tetragonal FeCuYBaO5 [P4mm]
functional: r2SCAN+U
number of electrons in occupied 3d states per Fe atom: 5.7
occupied Fe 3d band center relative to the valence band maximum: -5.93 eV
number of electrons in occupied 2p states per O atom: 5.1
occupied O 2p band center relative to the valence band maximum: -3.15 eV

monoclinic C10H8Ag3ClN2O4S2 [C2/c]
functional: r2SCAN+rVV10
number of electrons in occupied 3p states per Cl atom: 1.4
occupied Cl 3p band center relative to the valence band maximum: -9.14 eV

CsRbKSb [P-3m1]
functional: r2SCAN+rVV10 shifted to the HSE06 gap
refractive index n (λ → ∞): 2.53
ion-clamped dielectric constant: 6.41
RI at 589 nm: 2.76
birefringence Δn at long wavelengths: 0.104
birefringence Δn at 589 nm: 0.697
direct absorption onset at α = 1 μm⁻¹: 1.14 eV

monoclinic Cr3Ti3Si5 [C2/m]
functional: r²SCAN
unscreened plasma frequency: 1.73 eV
root-mean-square Fermi velocity: 1.68 ×10⁵ m/s
product of resistivity and mean free path: 29.5 ×10⁻¹⁶ Ω m²
lowest Drude plasma frequency: 1.15 eV
plasma frequency along the direction where it is highest: 2.48 eV
ρ_0λ along the best axis: 15.7 ×10⁻¹⁶ Ω m²

monoclinic RuGa2Sr6O12 [C2/m]
functional: r²SCAN
elastic constant C44: 66.0 GPa
elastic constant C55: 66.7 GPa
elastic constant C66: 64.9 GPa
elastic constant C15: -0.2 GPa
elastic constant C25: 0.4 GPa
elastic constant C35: 0.4 GPa

cubic IrNaFr2F6 [Fm-3m], 193Ir Mössbauer effect
functional: r²SCAN
δ(Ir) relative to metallic Ir: -3.13 mm/s
Ir quadrupole splitting: 0.00 mm/s

orthorhombic MnCeCsTe3 [Cmcm]
functional: r2SCAN+rVV10
conduction-band density-of-states effective mass: 16 mₑ
effective conduction band density of states (300 K): 1.6e+21 cm^-3
energy separation to the next conduction band of the same spin: 0.00 eV
valence band DOS mass: 27 mₑ
N_V (300 K): 3.5e+21 cm^-3
valence-band separation E_v1 − E_v2 within the VBM spin channel: 0.00 eV

triclinic GaLaBa2Se5 [P-1]
functional: r2SCAN+rVV10
elastic constant C11: 54.1 GPa
elastic constant C12: 24.6 GPa
elastic constant C13: 23.3 GPa
elastic constant C22: 72.9 GPa
elastic constant C23: 22.6 GPa
elastic constant C33: 60.8 GPa

orthorhombic Sc4SbP2 [Cmcm]
functional: r²SCAN
number of electrons in occupied 3p states per P atom: 4.1
mean energy of the filled phosphorus 3p states measured from the Fermi level: -3.38 eV

tetragonal Al2Cu2Sr [I4/mmm]
functional: r²SCAN
E_form: -0.2 eV atom⁻¹

orthorhombic Cu2AgF8 [I222]
functional: r²SCAN
calculated min. direct gap: 0.49 eV

orthorhombic PtAgPS2 [Cmc21]
functional: r²SCAN
K/G: 3.20
P-wave velocity V_P: 4.65 km/s
transverse acoustic velocity: 2.18 km/s
average sound velocity: 2.46 km/s
Debye temperature: 277 K
minimum lattice contribution to the thermal conductivity: 0.72 W/mK